crystal & space group & system & method & remark & result \\
\hline
H interstitial in the interfacial region of HfO$_2$ on In-terminated (001) InP & - & 1.3 Å into the InP from interface 2, the lower cation-terminated (001) face of InP against HfO2, bonded to 1 O at charge +1, bonded to 1 Hf + 1 In at charge -1 & TASK & one site in one model; one charge is only metastable; its depth differs with its charge; the same calculation in HSE06 missed its lab check & Fermi level position above the InP VBM where the stable charge state changes between +1 and 0 3.26 eV; Fermi level position above the InP VBM where the stable charge state changes between +1 and -1 1.93 eV \\
wurtzite GaN & P63mc & Mn on Ga's site next to Zn on Ga's site, in its lowest form at each charge & HSE06 hybrid DFT & not checked against measurements & Ω$_{rel}$ at q = 0 1.1 Å^3; formation energy sensitivity to equibiaxial tensile strain in the (001) plane for the defect with charge 0, ∂E$_{form}$/∂ε -60 meV/%; lowest slope of formation energy vs. tensile strain among defect orientations, uniaxial stress along [100], charge 0 -57 meV/%; highest slope of formation energy vs. tensile strain among defect orientations, uniaxial stress along [100], charge 0 -2 meV/% \\
an O vacancy in amorphous In-Ga-Mg oxide (In:Ga:Mg = 1:1:1) & - & mean over sites & DD-PBE0 & a learned potential made the glass; not checked against measurements; in r2SCAN it would probably ionise first at most sites; a larger cell would probably lower r2SCAN's barrier at most sites & minimum single-hop barrier for vacancy migration, q = 0 1.85 eV \\
rearranged amorphous Al$_2$O$_3$ with F & - & one impact of a neutral 25 eV Ar atom, incident along the normal, on a line that passes 0.41 Å from Al 1.6 Å below the top and 1.94 Å from O 0.8 Å below the top, slab at 0 K, at the moment of the greatest force on the projectile & RPBE on r²SCAN geometries & not checked against measurements; one trajectory, not a mean; a learned potential made the glass & potential energy change ΔE$_{pot}$ from the resting slab and far-off projectile 14.47 eV \\
β-Si3N4(0001) with 6.0 OH and 6.0 NH per nm² & - & band of the Si-O stretch of OH bonded to Si (2 modes per cell) at the reacting site before the step O-H* + SiMe3(NMe2) → O-SiMe3* + HNMe2, 1.5 nm² cell & rev-vdW-DF2 & such values missed their lab check in r2SCAN+rVV10 & intensity-weighted band center in the harmonic approximation 891 cm⁻¹ \\
bare Ge(100) in the p(2×2) buckled-dimer reconstruction & - & S atom (bonded to 2 C) of intact adsorbed thiophene, coverage 0.78 per nm² & r²SCAN ΔSCF on r²SCAN+rVV10 geometries & its lab check passed, but had no case like this; less sure, as electrons probably drifted into a level that the hole pulls down & S 2p3/2 core ionization energy (relative to the vacuum level of the surface with no adsorbate, calibrated using one experimental peak) 167.47 eV \\
theta-TaN & P$\bar{6}$m2 & diffusion of tantalum-site nickel via tantalum vacancies, path: the lowest for long-range travel within one plane & r2SCAN meta-GGA & not checked against measurements & E$_m$ 2.73 eV \\
Ni$_3$Al & Pm$\bar{3}$m & L12 structure, in tension along [111], other stresses relaxed & GGA-PBEsol & past the first instability in PBEsol & transverse strain ε_[1$\bar{1}$0] under an applied tensile strain of 12.5% -1.8 %; transverse strain ε_[1$\bar{1}$0] under an applied tensile strain of 15% -2.0 %; transverse strain ε_[1$\bar{1}$0] under an applied tensile strain of 17.5% -2.3 %; transverse strain ε_[1$\bar{1}$0] under an applied tensile strain of 20% -2.5 %; transverse strain ε_[1$\bar{1}$0] under an applied tensile strain of 22.5% -2.6 %; transverse strain ε_[1$\bar{1}$0] under an applied tensile strain of 25% -2.7 % \\
polar o-HfO$_2$ co-doped on the cation sublattice with Si (6.25%) and Ti (6.25%) & - & stress-free, one quasi-random Hf28Si2Ti2O64 cell, uniform polarization reversal with the polar and spacer layers swapping roles & HSE06 on r²SCAN+rVV10 geometries & the polar phase is strongly distorted & calculated electronic band gap (at the transition state) 5.00 eV \\
reaction IrCl* → Ir* + Cl* on Al/Ir-terminated IrAl(110) precovered with 3.9 I per nm² & - & 1.02 nm² cell & harmonic transition-state theory on rev-vdW-DF2 & this method missed its lab check on clean surfaces' barriers & log10 of the forward rate coefficient in s⁻¹ at 200 °C 7.3; log10 of the forward rate coefficient in s⁻¹ at 300 °C 8.2; log10 of the forward rate coefficient in s⁻¹ at 400 °C 8.9; log10 of the reverse rate constant in s⁻¹ at 300 °C, per site at unit coverages 10.2 \\
ordered Hf$_{0.5}$Zr$_{0.5}$O$_2$ & Pc & fluorine–lanthanum defect pair (F$_{\mathrm{O}}$–La$_{\mathrm{Zr}}$), polar orthorhombic phase, Hf and Zr in alternate (001) planes, charge -1, spin 1/2, on the O site with 1 Hf and 2 Zr at a mean 2.11 Å, about C1 symmetry, nucleus: Zr with 7 O at 2.07 to 2.22 Å, 3.3 Å from the atom with the most spin & HSE06 hybrid DFT & hardly checked against measurements for such a metal; this charge is never the stable one; much of the isotropic part may be the PAW potential's error; the isotropic part is numerically unsure by about 3 MHz; the orbital term is left out, and may be large; the isotropic part lacks core polarization & ⁹¹Zr isotropic hyperfine coupling constant 19.5 MHz \\
clean rutile GeO$_2$ (110) surface & - & ordered monolayer of the carboxylic acid C5H10O2 (R-COOH → RCOO* + H*, R = butyl, H* on a surface anion), 2.8 molecules per nm², 1 per cell & optB88-vdW on rev-vdW-DF2 geometries & this kind of calculation missed its lab check; sensitive to the slab's thickness; such changes were mostly too negative & surface-dipole contribution to the work function change on coating (vacuum-level step, no band bending) -2.46 eV \\
amorphous oxide with a metal composition of In:Ga:Zn = 2:1:1 & - & O atom (bonded to 4 In; 2.78 Å from the defect) at an O vacancy (charge +2; the missing O was bonded to 3 In and 1 Zn; nearest metals In at 2.2 Å, In at 2.4 Å, In at 2.4 Å, Zn at 2.9 Å and Ga at 3.5 Å) & HSE06 on r²SCAN geometries & such values missed their lab check; a learned potential made the glass; includes a lasting rearrangement of the glass & C_Q(¹⁷O) -3.18 MHz \\
Si replacing Al near the interface of an amorphous Al$_2$O$_3$ layer on amorphous InGa$_3$Zn$_2$O$_8$ & - & 0.3 Å into the amorphous Al2O3 from interface 2, at a site bonded to 4 O & HSE06 hybrid DFT & one site in one model; shallow levels aren't counted & stable charge state across the a-InGa$_3$Zn$_2$O$_8$ band gap 1 e \\
ZnO & - & silver–nitrogen defect pair (Ag$_{\mathrm{Zn}}$–N$_{\mathrm{O}}$), charge +1, spin 1/2, about Cs symmetry, nucleus: Zn with 4 O at 1.92 to 2.10 Å, 2.83 Å from the atom with the most spin, mean of 2 alike & PBEsol on HSE06 geometries & this charge is never the stable one; the ground state is unsure & quadrupole coupling constant of ⁶⁷Zn 37.6 MHz; Voronoi spin population of the atom 0.019 electrons \\
aqueous cleavage of the Si-H bond of Si-H at a corner of a ten-atom cage cut from silicon and capped with H, as on a (111) face (a cluster model of silicon) by OH⁻ with N(CH3)4⁺ & - & 3 further explicit waters, etchant at 1 mol/L, its parts already together, an alternative to the lowest path found, associative path & PBE0-D3(BJ)/SMD//B3LYP-D4 & this method missed its lab check & Gibbs free energy barrier at 25 °C (largest rise from the reactants or any preceding minimum) 73.5 kJ mol⁻¹ \\
interstitial O near the interface of amorphous HfO2 on amorphous InGaZnO4 & - & 4.5 Å into the amorphous InGaZnO4 from interface 2, bonded to 2 O at charge +2, bonded to 1 In + 2 Zn at charge -2 & HSE06 hybrid DFT & one site in one model; the glass itself may hold the carrier; not converged with the cell's size; this method missed its lab check; includes rebonding & ΔQ (+2/+1) 10.3 amu^½ Å \\
bare Rh(111) slab & - & intact adsorbed dicobalt hexacarbonyl tert-butylacetylene, coverage 1.01 per nm² & r²SCAN on r²SCAN+rVV10 geometries & partly dissociated, with a bond stretched by over 18%; at best metastable, as a reacted form is lower & work function of the adsorbate-covered surface 5.43 eV \\
α-cristobalite SiO$_2$(101) surface with 4.9 single silanol groups per nm² & - & band of the O-H stretch of weakly hydrogen-bonded OH bonded to Si (2 modes per cell) at the reacting site after the step In-O-H* + HfCl4 → In-O-HfCl3* + HCl (earlier: InMe3 binds at O-H and loses Me as CH4, then H2O replaces the grafted group's Me with OH, releasing CH4 (twice)), 1.6 nm² cell & GGA-PBEsol & such values missed their lab check in r2SCAN+rVV10; another conformer than in r2SCAN+rVV10; the product may have lower forms & intensity-weighted band center in the harmonic approximation 3498 cm⁻¹ \\
amorphous InGaZnO4 (cooled at 3 K/ps) & - & O atom (bonded to 1 In, 1 Ga and 2 Zn; 2.79 Å from the defect) at an O vacancy holding one H (charge -1; as H on metal; the missing O was bonded to 1 In, 1 Ga and 1 Zn; nearest metals Zn at 1.7 Å, In at 2.0 Å, Ga at 2.6 Å, Ga at 3.4 Å and Ga at 3.6 Å) & r2SCAN meta-GGA & such values missed their lab check; a learned potential made the glass; metals trap two of the electrons, and in HSE06 such forms are almost never as stable as charge +1 & C_Q(¹⁷O) 1.61 MHz; EFG asymmetry parameter η 0.74 \\
hydroxylated (001) face of anatase-phase TiO$_2$ bearing 4.7 terminal OH groups per square nanometer & - & surface Ti atom (bonded to 6 O; 1.5 Å below the adsorbate-free surface's top heavy atom) beside the adsorbed product of the step O-H* + Ti(OMe)4 → O-Ti(OMe)3* + MeOH, coverage 0.78 per nm² & HSE06 ΔSCF on r²SCAN+rVV10 geometries & its lab check passed, but had no case like this; the real surface's full reconstruction is left out; the product may have lower forms; less sure, as electrons probably drifted into a level that the hole pulls down; less sure for a transition metal in a compound & Ti 2p3/2 binding energy shift relative to the substrate peak 0.01 eV \\
Si$_3$H$_8$ on Ru/Si-terminated RuSi(110) (CsCl type) with 7.2 Cl/nm² precoverage & - & 0.97 nm² cell & RPBE//rev-vdW-DF2 & the same calculation in rev-vdW-DF2 missed its lab check on clean surfaces; the surface itself rearranges; the layer rearranges into a higher form than its reference, and a lower one may exist; it may split as it lands; an adsorbate has partly split; the clean surface was searched harder than the layer & adsorption energy penalty vs. the clean surface (positive = weaker binding) 1.95 eV \\
monoclinic ZrO$_2$ & P2$_1$/c & lead incorporated on the zirconium sublattice (Pb$_{\mathrm{Zr}}$), charge -1, spin 1/2, about C1 symmetry & PBEsol on HSE06 geometries & this charge is never the stable one & sum of O atomic spin populations 0.64 electrons; sum of Pb atomic spin populations 0.28 electrons; sum of Zr atomic spin populations 0.07 electrons \\
amorphous phase of ZrSiO$_4$ & - & reaction Zr-O + NH3 → Zr-NH2 + H-O of one molecule with one Zr-O bond, at one 1.98 Å bond picked for a low transition state, with the attacked Zr bonded to 6 O, and the leaving O to 2 Zr at an angle of 103° to the bond, at the transition state & r²SCAN+rVV10 & a learned potential made the glass; other bonds change too; the attacked bond doesn't fully break & imaginary-mode wavenumber with the rest of the host held rigid 587 cm⁻¹; interatomic distance from the attacked Zr center to the leaving-group O 2.23 Å; Zr–N distance (attacked atom to the molecule's N) 2.15 Å; distance of the transferred hydrogen atom from the molecule's nitrogen atom 1.51 Å; d(O_leaving–H_transferred) 1.09 Å \\
zinc-blende Si$_{0.5}$Ge$_{0.5}$ & F$\bar{4}$3m & silver incorporated on the silicon sublattice (Ag$_{\mathrm{Si}}$), an ordered alloy, charge -1, spin 1, about C3v symmetry, nucleus: Ge with 4 Si at 2.39 to 2.40 Å, 6.12 Å from the atom with the most spin, mean of 3 alike & PBEsol on HSE06 geometries & the ground state is unsure & Voronoi spin population of the atom 0.020 electrons \\
bare β-Ga$_2$O$_3$(010) & - & ordered monolayer of the thiol C6H6S (R-SH → RS* + H*, R = phenyl, H* on a surface anion), 4.37 molecules per nm², 3 per cell & BEEF-vdW on rev-vdW-DF2 geometries & this kind of calculation missed its lab check; such changes were mostly too negative & surface-dipole contribution to the work function change on coating (vacuum-level step, no band bending) -1.19 eV \\
Cu & Fm$\bar{3}$m & freestanding 1.14-nm-thick (110)-oriented thin film, 9 atomic layers, with 5.5 H atoms/nm² adsorbed in an ordered layer on the top face, 300 K, current along [001] & r2SCAN meta-GGA & not checked against measurements & ballistic conductance normalised to width 11.0 G₀/nm; Sharvin conductance per unit area 0.749 ×10¹⁵ S/m²; bulk-normalized ballistic conductance per area 0.676; bulk-normalized conductivity (CRTA, same τ as bulk) 0.518; fraction of the adsorbate-free film's ballistic conductance along the same lattice direction 0.777 \\
Al_Ti substitutional defect in amorphous Ti$_{42}$C$_{17}$N$_{41}$ & - & mean over sites & r2SCAN meta-GGA & not checked against measurements; a learned potential made the glass; only 2 sites gave a value; sites were chosen for an easy hop of the host's atom & binding energy to a neighboring Ti vacancy (positive = attractive) 0.20 eV; difference in vacancy-mediated diffusion activation energy from Ti self-diffusion, taken as barrier difference less vacancy binding energy -0.54 eV \\
a Si dangling bond (backed by two Si and one O) near the interface of HfO2 on Si(001) & - & 0.4 Å into the Si from interface 1, the upper (001) face of Si against HfO2, total charge 0, reaction: Si• + HCl → Si-Cl + H & LC-ωPBE & one path at one site in one model; the released atom ends up bonded, not free; an end point may not be fully relaxed; more than one step, with one saddle converged; the path dips below its start; not checked against measurements & activation barrier in the forward direction 0.26 eV \\
the aqueous cleavage of the Si-H bond of Si(CH3)3-H (a cluster model of hydrogen-rich SiC or SiCO) by HF2⁻ & - & 3 further explicit waters, etchant at 1 mol/L, direct path with no adduct & ωB97M-V/C-PCM//B3LYP-D4 & this method missed its lab check & ΔG of the reactant complex vs. separated reactants (25 °C) 35.4 kJ mol⁻¹; free energy barrier measured from the isolated reactants at 25 °C for forming Si–F and breaking Si–H with H transfer 102.4 kJ mol⁻¹; G$_{rel}$ of the product complex (25 °C, reference: infinitely separated reactants) -43.6 kJ mol⁻¹ \\
amorphous In-Zn mixed oxide with a molar In-to-Zn ratio of 5:1 & - & O atom (neighbours Zn at 1.98 Å (which has 4 O), In at 2.13 Å (4 O), In at 2.14 Å (6 O), In at 2.23 Å (6 O)), defect-free, quenched sample 4, 1 eV broadening, energy scale calibrated to ZnO's measured peak & LAK with a full core hole on r²SCAN geometries & such values missed their lab check; a learned potential made the glass & photon energy at which the O K-edge absorption cross section first reaches 0.25 Mb 532.06 eV; centroid energy of the O K-edge absorption spectrum between 528 and 548 eV 537.96 eV; O K-edge XAS peak position (1st of 2 peaks) 534.5 eV; hν at the 2nd of 2 O K-edge absorption maxima 536.3 eV \\
CH$_3$C(O)CHCCH$_2$* → CH$_3$CCHCCH$_2$* + O*, Al/Cu-terminated η2-CuAl(001), axes b < c < a & - & - & r²SCAN+rVV10//rev-vdW-DF2 & not checked against measurements & reaction energy with each species adsorbed separately -0.15 eV \\